Computed values

| Crystal | Symmetry | Case | Method | Workfunction [eV] |
|---|---|---|---|---|
| Pt₂RhRu₃ | P3m1 | (112̄0) face, 5.4 Å slab | DFT-PBEsol | 4.92 |
| Fe₂Si | P3̄m1 | (112̄0) face, 7.8 Å slab | DFT-PBEsol | 4.99 |